- BeCd₃SeTe₃ in Amm2, No. 38: PET-MAD-S 1.6 (machine-learned potential) formation energy -0.6 eV/atom
- zirconium monosilicide (ZrSi) in Cmmm, No. 65, constrained to the TiSi lattice: LDA (VWN) density of states within about 0.2 eV of the Fermi level 0.335 states/eV per atom, mean Fermi velocity 7.583 10⁵ m/s
- C18H8N4Te2 in C2/m, at 1 GPa: TASK density of states within about 0.4 eV of the Fermi level 0.118 states/eV per atom
- YZrFeGe₂ in C2/m, No. 12: MACE-MPA-0 (machine-learned potential) bulk modulus 106 GPa